At the rev-vdW-DF2 level, WSnSe4 [P2/m, no. 10] shows a minimum first-shell distance around W of 2.509 Å and a maximum distance from W to its first-shell neighbors of 2.578 Å.

At the PBE+D3(BJ) level, ordered WSe1.75Te0.25 [P3m1, no. 156] ((0001) in-plane biaxial strain of -4.5%) shows an effective mass of electrons of 0.36 m_e.

At the PET-OMAD-S (machine-learned potential) level, ordered PbSn0.5Ge0.5 [P-4m2, no. 115] shows an average volume per atom of 34.8 A^3/atom.

According to PET-OMat-S (machine-learned potential), Fe6TeSe5 [R3] (remark: doubtful: it relaxed to a cell whose proportions differ from the given one's by over 8%) has an average volume per atom of 16.5 A^3/atom.